With r2SCAN, we obtain for La2PtSi3 (P6/mmm) a ρ(300 K) for 8 nm × 8 nm wire from r2SCAN of 101.5 μΩ-cm.